DFT results

TaWO₄ (Cm), V_W⁰ defect, vs. pure elements, 36 atoms/cell; r²SCAN (remark: doubtful: it includes the strain energy of another functional's geometry); formation energy: 3.8 eV